HSE06 gives a Si atom (bonded to 3 O at 1.62 to 1.67 Å and 1 Si at 2.48 Å; 1.4 Å from the defect's centre; 4.4 Å into the amorphous SiO2 from the interface) at an O vacancy (charge 0; 5.4 Å into the amorphous SiO2 from the interface) in a stack of SiO2/4H-SiC(1-100) (remark: one small model of the interface) a ground-state intrinsic atomic orbital charge q_IAO of Si of 1.37 e.
HSE06 gives a Si atom (bonded to 2 Si at 2.33 to 2.35 Å and 2 Ge at 2.39 to 2.42 Å; 3.9 Å from the defect's centre; 4.8 Å into the Si0.5Ge0.5 from the interface) at a Si vacancy (charge 0; 7.7 Å into the Si0.5Ge0.5 from the interface) in a stack of heteroepitaxial Si0.5Ge0.5 on Si(001) constrained to the substrate's in-plane lattice constant (remark: one small model of the interface) a ground-state intrinsic atomic orbital charge q_IAO of Si of 0.03 e.
HSE06 predicts that a Si atom (bonded to 1 H at 1.47 Å and 3 O at 1.63 to 1.65 Å; 1.6 Å from the defect's centre; 2.6 Å into the amorphous SiO2 from the interface) at an O dangling bond (backed by one Si) (charge 0; spin moment 1 μB; 4.2 Å into the amorphous SiO2 from the interface) in a stack of SiO2 on Si(111) (remark: one small model of the interface; atoms move off their sites; the defect has rebonded away from its first site) has a ground-state intrinsic atomic orbital charge q_IAO of Si of 1.58 e.